First-principles data

According to MS0, Ca6 O8 Pt1 (Fm3̄m) has a theoretical largest eigenvalue gap in the neighborhood of the Fermi level of 2.352 eV and a theoretical HOMO-LUMO gap of 2.352 eV.
According to HSE06, a neutral vacant tellurium site (VTe) (site 6 of 6) in Be1 Hg2 Te3 (P3m1) (36 atoms/cell) (remark: doubtful) has a theoretical largest eigenvalue gap in the neighborhood of the Fermi level of 0.455 eV.